First-principles data

HSE06 hybrid DFT run on InBN₂ (P6̄m2) finished: calculated smallest direct gap = 0.544 eV
HSE06@PBE run on ordered Sn₀.₅Ge₀.₅O₂ (Cmmm) finished: calculated smallest direct gap = 2.762 eV
HSE06@PBE run on GeSiO4 (Cmmm), +2% uniaxial strain along [001], other dimensions held finished: calculated smallest direct gap = 4.520 eV
HSE06@PBE run on Tl₂CdGeTe₄ (I4̄2m) finished: calculated smallest direct gap = 0.892 eV